{"formula": "beta-MnO2", "sg": "#136", "observed": "bulk modulus 260 GPa (pyrolusite, isothermal)", "xc": "HSE06 hybrid DFT", "bulk modulus K at the HSE06 level [GPa]": 263, "shear modulus (HSE06) [GPa]": 142, "elastic modulus E at the HSE06 level [GPa]": 360}